1. TiTaSiGe (Pmm2), under uniaxial strain of -2% in the [010] direction: PBEsol density of states N(E) averaged over approximately E_F ± 0.2 eV 0.474 states/eV per atom, strain energy 1.723 meV/atom, uniaxial stress (tension positive) -2.154 GPa
2. CaPd2As2 (I4/mmm): RPBE density of states N(E) averaged over approximately E_F ± 0.2 eV 0.364 states/eV per atom
3. SrCdO2 (P4/mmm): r2SCAN+rVV10 density of states N(E) averaged over approximately E_F ± 0.2 eV 0.072 states/eV per atom
4. CaCu5-type LaCu5 (P6/mmm): PBEsol density of states N(E) averaged over approximately E_F ± 0.2 eV 0.658 states/eV per atom
5. RuMoN2 (R-3m), under 4 GPa pressure: LDA density of states N(E) averaged over approximately E_F ± 0.2 eV 0.664 states/eV per atom, mean Fermi velocity ⟨v_F⟩ 4.802 10⁵ m/s
6. LaGe2 (lanthanum digermanide) (I4/mmm): PBEsol density of states N(E) averaged over approximately E_F ± 0.2 eV 0.514 states/eV per atom, mean Fermi velocity ⟨v_F⟩ 6.148 10⁵ m/s, Drude plasma energy ħω_p averaged over directions 4.996 eV, in-plane Drude plasma frequency 4.770 eV, Drude plasma energy ħω_p along the c axis 5.419 eV, direction-averaged ρλ 14.88 10⁻¹⁶ Ω m²
7. TiPd2Zn (Fm-3m): MS2 density of states N(E) averaged over approximately E_F ± 0.2 eV 0.677 states/eV per atom, mean Fermi velocity ⟨v_F⟩ 4.131 10⁵ m/s
8. Pb2ZrNbO6 (P4/mmm), +2% (001) biaxial strain: LAK density of states N(E) averaged over approximately E_F ± 0.2 eV 0.476 states/eV per atom
9. TiMoAl6 (P4/mmm), -1.2% biaxial strain in the (001) plane: LDA density of states N(E) averaged over approximately E_F ± 0.2 eV 0.311 states/eV per atom, strain energy 4.545 meV/atom, mean in-plane stress (negative in compression) -4.102 GPa
10. ZrTe2 (zirconium(IV) telluride) (P-3m1), under 2 GPa pressure: r2SCAN+rVV10 density of states N(E) averaged over approximately E_F ± 0.2 eV 0.244 states/eV per atom, mean Fermi velocity ⟨v_F⟩ 4.658 10⁵ m/s
11. PtPdCo2Ge4 (Pm): r2SCAN density of states N(E) averaged over approximately E_F ± 0.2 eV 0.266 states/eV per atom
12. C15 HfZn2 (Fd-3m): WC density of states N(E) averaged over approximately E_F ± 0.2 eV 1.172 states/eV per atom
13. Mn5FeGe2 (Amm2), strained +4.5% in shear between [100] and [010]: WC density of states N(E) averaged over approximately E_F ± 0.2 eV 0.843 states/eV per atom, DOS spin polarization near E_F 24.25 %, maximum local spin moment 1.549 μ_B
14. CuGaO2 (copper(I) gallium oxide) (Cmc2_1): LDA (remark: doubtful) density of states N(E) averaged over approximately E_F ± 0.2 eV 0.167 states/eV per atom
15. Bh-ordered CoPt: vdW-DF-C09 density of states N(E) averaged over approximately E_F ± 0.2 eV 0.998 states/eV per atom, mean Fermi velocity ⟨v_F⟩ 3.622 10⁵ m/s, DOS spin polarization near E_F -64.74 %, maximum local spin moment 1.850 μ_B; vs expt.: CoPt (CuAuI type, P4/mmm): ordered moment 1.6 μB (for Co, atomically ordered)
16. beta-nickel monoaluminide: PBEsol density of states N(E) averaged over approximately E_F ± 0.2 eV 0.407 states/eV per atom, mean Fermi velocity ⟨v_F⟩ 7.473 10⁵ m/s
17. HfTiN2 (P4/mmm), +2% biaxial strain in the (001) plane: PW91 density of states N(E) averaged over approximately E_F ± 0.2 eV 0.419 states/eV per atom, mean Fermi velocity ⟨v_F⟩ 7.213 10⁵ m/s
18. InAlNSb (P3m1), strained +3% in shear between [11-20] and [1-100]: PBEsol+D3 density of states N(E) averaged over approximately E_F ± 0.2 eV 0.237 states/eV per atom
19. bcc elemental bismuth: LDA density of states N(E) averaged over approximately E_F ± 0.2 eV 0.632 states/eV per atom, mean Fermi velocity ⟨v_F⟩ 13.86 10⁵ m/s
20. W6CoPt (P4/mmm): BLYP density of states N(E) averaged over approximately E_F ± 0.2 eV 0.984 states/eV per atom, DOS spin polarization near E_F -8.10 %, maximum local spin moment 0.689 μ_B
21. HfZr3TiN5 (Cm), under uniaxial strain of +2.4% in the [001] direction: r2SCAN density of states N(E) averaged over approximately E_F ± 0.2 eV 0.365 states/eV per atom, strain energy 6.758 meV/atom, uniaxial stress (tension positive) 8.010 GPa
22. R8 elemental tin: PBEsol density of states N(E) averaged over approximately E_F ± 0.2 eV 0.214 states/eV per atom, Hill-averaged shear modulus G_H 19.00 GPa, Hill-averaged Young's modulus 48.48 GPa, elastic constant C11 67.67 GPa, elastic constant C12 30.67 GPa, elastic constant C13 20.06 GPa; vs expt.: Sn (I41/amd): shear modulus 18.4 GPa (cast), Young's modulus 44.3 GPa (298 K)
23. CaF2-type platinum dialuminide: r2SCAN density of states N(E) averaged over approximately E_F ± 0.2 eV 0.373 states/eV per atom, mean Fermi velocity ⟨v_F⟩ 10.46 10⁵ m/s
24. ZnAl2GeO6 (P-6m2), at 3 GPa: rev-vdW-DF2 density of states N(E) averaged over approximately E_F ± 0.2 eV 0.085 states/eV per atom